Calculated properties

At the level of a mean-field microkinetic model on r2SCAN+rVV10//rev-vdW-DF2 (worse than guessing on published processes), thermal ALD of molybdenum films on Mo(111) from MoO2Br2, with H2 as the second reactant (doses: 10 Pa for 2 s then 100 Pa for 10 s, with 5 s purges) (remark: this model missed its lab check; a real surface may go on oxidising; self-limited growth, with solid MoO2 favoured) shows a net growth per cycle (GPC) of Mo at 300 °C of 0.19 atoms/nm².